First-principles data

When CdSe (P63mc) is measured, the band gap is 1.74 eV (α, 298 K).
Q: What does GW (G₀W₀@PBE) give for wurtzite CdSe [P63mc]?
A: The theoretical minimum direct band gap is 1.149 eV.

Q: What does rev-vdW-DF2 give for Ge4SSe3 [Pm] (-2.4% biaxial strain in the (001) plane)?
A: The theoretical minimum direct band gap is 0.594 eV.

Task: estimate the r2SCAN meta-GGA result for Ge2SSe [R-3m] (at 4 GPa).
Answer: atomic volume 19.8 Å³ per atom

Task: estimate the DFT-LDA result for rubidium germanium iodide (RbGeI₃) [P2₁/m].
Answer: theoretical bandgap energy 2.20 eV